DFT results

Formula, Space group, System, Method, Remark, Calculated band gap [eV]
cubic perovskite CsMgF3, -, starting from the P4/mbm structure, HSE06, -, 9.0
V3MoGe8, Immm, -, r²SCAN, -, 0.0
NbSn2S6, "C2/m, No. 12", "under uniaxial strain of +3% in the [001] direction, other dimensions fixed", r²SCAN+D3(BJ), -, 0.0
BaSi7P10, "P1, No. 1", -, PBE0, -, 2.0
C2ZnN2, I-42d, on the lattice of C2HgN2, r²SCAN+D3(BJ), -, 5.7
Bi2In2Sb2Te9, "C2/m, No. 12", -, HSE06+D3(BJ), -, 0.3
V2WGe2, P4/mbm, -, HSEsol, -, 0.0
Sr3Sb2O4Te2, "R-3m, No. 166", -, rVV10, -, 1.1
TaPt3, Pmmn, -, OFR2, -, 0.0
C3H3IN2O3, P21/m, -, HSE06+D3, -, 3.9
Ga2TaSbO8, "Cmmm, No. 65", -, BLYP, -, 1.6
Sn4PbSe5, "I4/m, No. 87", -, MS2, doubtful: the cell's symmetry or starting geometry may have kept it from a lower structure, 0.0